Calculations on gaseous PH2Me (name: methylphosphine) with binary-encounter-Bethe (BEB) theory on G0W0 levels//ωB97X-D3(BJ) (remark: not checked against measurements) yield an electron energy at the peak of the ionization cross section of 64 eV.

With binary-encounter-Bethe (BEB) theory on G0W0 levels//ωB97X-D3(BJ), we obtain for gaseous CF3Cl (name: chlorotrifluoromethane) (remark: not checked against measurements) an electron energy at the peak of the ionization cross section of 102 eV.

With binary-encounter-Bethe (BEB) theory on G0W0 levels//ωB97X-D3(BJ), we obtain for gaseous InMe3(NHMe2) (name: (dimethylamine)trimethylindium) (remark: not checked against measurements) an electron energy at the peak of the ionization cross section of 72 eV.

With binary-encounter-Bethe (BEB) theory on G0W0 levels//ωB97X-D3(BJ), we obtain for gaseous CF2ClBr (name: bromochlorodifluoromethane) (remark: not checked against measurements) an electron energy at the peak of the ionization cross section of 82 eV.